First-principles data

| compound | case | method | remark | electron affinity [eV] |
|---|---|---|---|---|
| IrNbS$_{4}$ | 2D sheet | DFT-PBE | - | 4.93 |
| MoW$_{3}$Se$_{8}$ | 2D sheet | HSE06@PBE | - | 3.35 |
| In$_{2}$SeS | 2D sheet | revPBE+D3(BJ) | doubtful | 4.40 |
| ZrSnS4 | sheet | DFT-PBE | - | 6.28 |
| GeBi$_{2}$S$_{2}$Te$_{2}$ | 2D sheet | DFT-PBEsol | doubtful | 5.21 |
| Bi2Te2O | sheet | HSE06@PBE | doubtful | 3.76 |
| CdInAlTe$_{4}$ | 2D sheet | PBE+D3(BJ) | - | 4.31 |
| NiCl$_{2}$ | 2D sheet | DFT-PBE | - | 5.44 |
| ZrSe$_{2}$ | 2D sheet | DFT-HSE06 | - | 4.94 |
| Sb$_{2}$Se$_{3}$ | 2D sheet, isotropic in-plane strain of +1% | DFT-PBE | - | 4.54 |
| Ge2BiSb3Te8 | sheet, +1.5% biaxial strain in its plane | PW91 | doubtful | 4.52 |
| PtSe$_{2}$ | 2D sheet | DFT-PBEsol | - | 4.34 |
| BP | 2D sheet | DFT (LDA) | - | 4.58 |
| AgBiCl$_{4}$ | 2D sheet | DFT-PBE | - | 4.80 |
| WMoO$_{6}$ | 2D sheet | PBE+U | doubtful | 7.25 |
| Al$_{4}$TeSe$_{2}$S | 2D sheet, isotropic in-plane strain of +1.5% | HSE06@PBE | doubtful | 3.68 |
| AsSbSeTe$_{2}$ | 2D sheet | HSEsol | - | 4.31 |
| InGaSe2 | sheet, +1.5% biaxial strain in its plane | DFT-PBEsol | doubtful | 4.58 |
| GaS | 2D sheet | LAK | - | 3.50 |
| TiPt2S2Se4 | sheet, +2% uniaxial strain along a shortest lattice vector, other dimensions held | DFT-PBEsol | doubtful | 4.95 |
| SbVC2 | sheet, +1.2% biaxial strain in its plane | DFT-PBEsol | doubtful | 5.26 |
| InGaS2 | sheet, -1.5% uniaxial strain in its plane, at right angles to a shortest lattice vector | DFT-PBEsol | doubtful | 4.15 |
| MnSb2Se2Te2 | sheet | WC | - | 4.61 |
| MnBi$_{2}$Se$_{4}$ | 2D sheet | SCAN | - | 4.47 |
| SnGeTe$_{2}$ | 2D sheet | DFT (LDA) | doubtful | 3.46 |
| InSe | 2D sheet, +2% uniaxial strain along the shortest lattice vector | DFT-PBEsol | - | 3.83 |
| W3S5Se | sheet | PW91 | doubtful | 3.56 |
| NiBrI | 2D sheet | LAK | doubtful | 4.11 |
| VReSe$_{2}$S$_{2}$ | 2D sheet | DFT-r2SCAN | doubtful | 4.40 |
| ZnSn$_{2}$O$_{3}$ | 2D sheet | DFT-r2SCAN | - | 2.83 |
| Sn$_{3}$S$_{4}$Se$_{2}$ | 2D sheet, -0.75% in-plane uniaxial strain perpendicular to the shortest lattice vector | PBE+D3 | - | 5.18 |
| Na$_{2}$H$_{6}$SnO$_{6}$ | 2D sheet | DFT-PBEsol | - | 2.00 |